PBE run on β-ruthenium tetraphosphide, neutral missing phosphorus atom (site 6 of 6), supercell of 30 atoms finished: mean outward displacement of first-shell atoms from the defect site = 0.001 Å, maximum host-atom displacement Δr_max = 0.284 Å
PBEsol run on Ti3Al3Si2C4 (P3m1), neutral Al vacancy (site 2 of 3), 48-atom cell finished: mean outward displacement of first-shell atoms from the defect site = 0.051 Å, maximum host-atom displacement Δr_max = 0.153 Å